Calculated properties

Q: What does GGA-PBEsol give for Sc₄B₄CO (R3m)?
A: The energy of formation is -1.3 eV per atom.

Q: What does r²SCAN with the coupling to phonons give for LiIn4Se5 (I4/m)?
A: The Sommerfeld coefficient γ in r2SCAN is 12.57 mJ/(mol K²).